Computed values

Calculations on ordered In0.25Ga0.625Al0.125P in P3m1 with DFT-PBEsol (remark: without LO-TO splitting) yield a highest phonon wavenumber at q = 0 (without LO–TO splitting) of 444 cm-1.
Calculations on LaPdZnGa2 in I-4m2 with DFT-HSE06 (remark: without LO-TO splitting) yield a highest phonon wavenumber at q = 0 (without LO–TO splitting) of 207 cm-1.
Calculations on Ag2GeS3 in Cc (under biaxial strain of -1% in the (010) plane) with DFT-r2SCAN (remark: without LO-TO splitting) yield a highest phonon wavenumber at q = 0 (without LO–TO splitting) of 418 cm-1.
Calculations on ScAg2GaS4 in I-4 with DFT-HSE06 (remark: without LO-TO splitting) yield a highest phonon wavenumber at q = 0 (without LO–TO splitting) of 361 cm-1.